First-principles data

Q: What does r2SCAN+D3(BJ)-ATM give for Zr3Pd2PtZn3In3 (Imm2, no. 44) (remark: doubtful: it includes the strain energy of another functional's geometry)?
A: The mixing energy relative to ZrPtZnIn and ZrPdZnIn in the F-43m structure is -1.689 meV atom⁻¹.